Within rev-vdW-DF2, breakdown of CF₃C(O)CO already adsorbed on iridium (100) into CF₃CO* and CO* (remark: this method missed its lab check) is found to have an activation barrier from the adsorbed reactant of 0.14 eV.
Within r2SCAN+rVV10//rev-vdW-DF2, *CHCCHCHO → *CHCCHCO + *H over Rh(100) (remark: the same calculation in rev-vdW-DF2 missed its lab check) is found to have an activation barrier from the adsorbed reactant of 0.75 eV.
Within optB88-vdW//rev-vdW-DF2, the fragmentation of adsorbed CH₃NH into CH₃ and NH adspecies on Al-terminated NiAl(100) (remark: the same calculation in rev-vdW-DF2 missed its lab check) is found to have an activation barrier from the adsorbed reactant of 2.10 eV.